Computed values

## YCuSe2 (space group P3m1), (11-20) surface, 6.1 Å film
r2SCAN results
specific surface energy: 0.7 J/m^2

## VAu3 (10-10) (space group P63/mmc), 9.9 Å thick film
MS1 results
remark: not the ground state; doubtful: it includes the strain energy of another functional's geometry
specific surface energy: 0.9 J/m^2

## V5RhPt4 (1 1 0) (space group P4/mmm), 5.7 Å thick film
HSE12s results
remark: doubtful: it includes the strain energy of another functional's geometry
specific surface energy: 2.8 J/m^2

## Y3PdCu2 (1 1 0) (space group P4/mmm), 9.7 Å thick film
HSE06 results
remark: doubtful: it includes the strain energy of another functional's geometry
specific surface energy: 1.1 J/m^2

## ScCu4P2 (space group R-3m), (11-20) surface, 3.9 Å film
r2SCAN results
specific surface energy: 1.1 J/m^2

## Mg4RhNi (1 1 0) (space group P4/mmm), 8.8 Å thick film
HSE06 results
remark: doubtful: it includes the strain energy of another functional's geometry
specific surface energy: 1.2 J/m^2

## WIrRh (0 1 0) (space group P21/m), 10.8 Å thick film
HISS results
remark: doubtful: it includes the strain energy of another functional's geometry
specific surface energy: 3.0 J/m^2

## BaMg3 (space group Fm-3m), (110) surface, 22.0 Å film
LDA results
remark: doubtful: it includes the strain energy of another functional's geometry
specific surface energy: 0.6 J/m^2

## Ga3PSb2 (space group P3m1), (11-20) surface, 6.3 Å film
PBEsol results
specific surface energy: 0.6 J/m^2

## InGaAsSb (1 1 0) (space group P4mm), 16.1 Å thick film
r2SCAN results
specific surface energy: 0.2 J/m^2

## HfZr4C4 (1 0 1) (space group I4/m), 11.8 Å thick film
HSE06 results
remark: doubtful: it includes the strain energy of another functional's geometry
specific surface energy: 2.5 J/m^2

## Rh2CoAl (11-20) (space group P3m1), 8.0 Å thick film
PBEsol results
specific surface energy: 2.4 J/m^2